Calculated properties

Al5P3As2 in Cm, (010) surface, 7.8 Å film
functional: r²SCAN
ionization energy: 5.85 eV

TiNb2Zn6 in P6/mmm, (10-10) surface, 6.3 Å film
functional: PET-OMat-S (machine-learned potential)
surface energy γ: 1.46 J/m2